{"formula": "KSi18As6", "sg": "#162", "xc": "r²SCAN", "cell volume per atom [Å^3/atom]": 24}
{"formula": "Sn7Hf5O24", "sg": "#3", "case": "H interstitial", "xc": "a hydrogen-like model (on r2SCAN+rVV10's band mass)", "remark": "a hydrogen-like estimate", "DD-RSH-CAM depth of the defect's deepest level from the nearer band edge [eV]": 0.03, "DD-RSH-CAM donor level of H_i below the conduction band minimum [eV]": 0.03}
{"formula": "scheelite-type WBaO4", "sg": "#88", "case": "(001) slab", "xc": "r2SCAN+rVV10", "semilocal ionisation potential IP = E_vac − E_V [eV]": 7.35, "electron affinity at the semilocal level [eV]": 2.15}
{"formula": "wurtzite-kesterite SnZnAg2S4", "case": "(010) slab", "xc": "r2SCAN+rVV10", "ionisation energy [eV]": 6.0}
{"formula": "ScSm2Ba3Li3O9", "sg": "#62", "xc": "r2SCAN+rVV10", "bulk elastic modulus [GPa]": 113}
{"formula": "Re4WC3", "sg": "#187", "xc": "GGA-PBEsol", "enthalpy of formation [eV/atom]": -0.1}
{"formula": "thiogallate-type Al2CdSe4", "case": "(211) slab", "xc": "r2SCAN+rVV10", "surface energy per unit area [J/m²]": 0.7}
{"formula": "Bi6CuNi", "sg": "#31", "xc": "r²SCAN", "shear modulus of elasticity [GPa]": 13, "elastic modulus (E) [GPa]": 33}